First-principles data

r²SCAN predicts that Ni7Hg (Fm-3m) has a density of 10.83 g/cm^3, a mean NN distance of 2.550 Å, a lattice parameter a of 7.211 Å and a ⟨dNN⟩ (Hg site, 12-fold coordination) of 2.550 Å.
MS-PBEl predicts that HfTiMnNi (P4mm, no. 99) has a mean density of states in a window of roughly ±0.2 eV centred on EF of 0.659 states/eV per atom and an avg. Fermi velocity vF of 3.522 10⁵ m/s.
SG4 gives TiNiCuSi2 (I-4m2, no. 119) (constrained to the ZrNiCuSi2 lattice) a mean density of states in a window of roughly ±0.2 eV centred on EF of 0.380 states/eV per atom.
r2SCAN+rVV10 predicts that Zr3TeS3Se2 (Cm) has a density of 4.713 g/cm^3, a mean NN distance of 2.614 Å, a lattice parameter a of 14.01 Å, a cell parameter along the b axis of 3.763 Å, a lattice constant c of 9.162 Å and a conventional unit-cell parameter β of 107.1 °.
HSE06 gives SrO2 (Cmcm) (+2% biaxial strain in the (001) plane, other dimensions held) a calculated bandgap energy of 4.30 eV.
r²SCAN gives La6As2SbBi3 (C2/m, no. 12) (under an applied pressure of 6 GPa) a softest optical mode frequency at q = 0 (negative if unstable) of 46.38 cm⁻¹.
HSE06 gives NbNi (P4/mmm, no. 123) an average volume per atom of 13.9 Å³/atom.
SOGGA predicts that FePd3Al4 (P4/mmm, no. 123) has an average volume per atom of 13.3 Å³/atom.
OFR2 predicts that Mg3YAu4 (P4/mmm, no. 123) has an average volume per atom of 18.7 Å³/atom.
r²SCAN predicts that Pd3Cu5 (Cmmm, no. 65) (remark: doubtful) has a mean density of states in a window of roughly ±0.2 eV centred on EF of 0.388 states/eV per atom.
HSE06 gives Ti3Mn3Ir2RhSn3 (Imm2) a formation energy per atom of -0.28 eV atom⁻¹.
PBEsol gives La4Cu4O4SSe3 (P4mm) (remark: without LO-TO splitting) a maximum zone-center phonon frequency (no LO-TO splitting) of 527 cm⁻¹.
MACE-MPA-0 (machine-learned potential) gives SrCaY2Au4Zn4 (C2/m, no. 12) ((001) biaxial strain, ε = +1.2%) (remark: without LO-TO splitting) a maximum zone-center phonon frequency (no LO-TO splitting) of 158 cm⁻¹.
SOGGA11-X predicts that VSeBr (P2_1/m, no. 11) has a net spin moment of 0.67 μ_B/atom.
r2SCAN+rVV10 predicts that TaNiCo2Cu2 (Imm2, no. 44) has a net spin moment of 0.40 μ_B/atom.
OFR2 predicts that Cu2InSnSb2 (R3m, no. 160) (remark: doubtful: it relaxed to a cell whose proportions differ from the given one's by over 8%) has an average volume per atom of 22.3 Å³/atom.